DFT results

1. Zr3Rh2AuZn3 (P-62m): r2SCAN meta-GGA N_4d(E<sub>F</sub>) of Zr in states/(eV·Zr atom) 1.04, N_4d(E<sub>F</sub>) of Rh in states/(eV·Rh atom) 0.36, N_5d(E<sub>F</sub>) of Au in states/(eV·Au atom) 0.061, N_3d(E<sub>F</sub>) of Zn in states/(eV·Zn atom) 0.010
2. Np3As4 (I-43d): r2SCAN meta-GGA intraband plasma frequency 1.34 eV, v<sub>F</sub>,rms 1.54 ×10⁵ m/s, figure of merit ρ<sub>0λ</sub> 45.6 ×10⁻¹⁶ Ω m²
3. tetragonal AlHf<sub>4</sub>Si (I422): r2SCAN meta-GGA electric field gradient (EFG) V<sub>zz</sub> at hafnium nuclei -11.4 ×10²¹ V/m², EFG asymmetry parameter η at the Hf site 0.54, magnitude of C<sub>Q</sub>(Hf) 930 MHz, highest ν<sub>NQR</sub>(Hf) 193 MHz, electric field gradient (EFG) V<sub>zz</sub> at aluminum nuclei 2.82 ×10²¹ V/m², EFG asymmetry parameter η at the Al site 0.00
4. monoclinic Ca<sub>2</sub>N<sub>4</sub>PuTi (P2/m): r2SCAN meta-GGA DOS(E<sub>F</sub>) (with SOC) 0.19 per eV per atom
5. rhombohedral O<sub>6</sub>Rb<sub>3</sub>Rh<sub>2</sub> (R-3): r2SCAN meta-GGA calculated VBM–CBM gap 0.00 eV
6. Rb2LiVCl6 (C2/m): r2SCAN+U elastic stiffness constant C<sub>11</sub> 40.4 GPa, elastic stiffness constant C<sub>12</sub> 14.1 GPa, elastic stiffness constant C<sub>13</sub> 10.9 GPa, elastic stiffness constant C<sub>22</sub> 40.4 GPa, elastic stiffness constant C<sub>23</sub> 11.3 GPa, elastic stiffness constant C<sub>33</sub> 46.4 GPa
7. orthorhombic SSe<sub>3</sub>Sn<sub>3</sub> (Cmcm): r2SCAN+rVV10 CIELAB lightness L* 73, redness (a*) -1, colour coordinate b* -6, CIE 1976 a,b chroma 6
8. monoclinic CuSe<sub>3</sub>SnY (P2<sub>1</sub>/m): r2SCAN+rVV10 electron effective mass m* 0.58 m0
9. tetragonal AuBaIn<sub>6</sub> (P4/mmm): r2SCAN meta-GGA cell volume per atom 27.5 A^3/atom
10. Sr2TiNbO6 (C2/m): r2SCAN+U electric field gradient (EFG) V<sub>zz</sub> at strontium nuclei -1.18 ×10²¹ V/m², EFG asymmetry parameter η at the Sr site 0.44, magnitude of C<sub>Q</sub>(Sr) 8.71 MHz, highest ν<sub>NQR</sub>(Sr) 1.43 MHz, electric field gradient (EFG) V<sub>zz</sub> at titanium nuclei -0.10 ×10²¹ V/m², EFG asymmetry parameter η at the Ti site 0.56
11. RbZnNpTe3 (Cmcm): r2SCAN+rVV10 shifted to the HSE06 gap refractive index at 589 nm for light polarized along a 2.43, RI at 589 nm (along b) 2.61, refractive index n in the crystallographic c direction at λ = 589 nm 2.96
12. LiTl3Co2Cl8 (P-3m1): r2SCAN+U+rVV10 largest spin magnetic moment in an atom-centered sphere 2.56 μB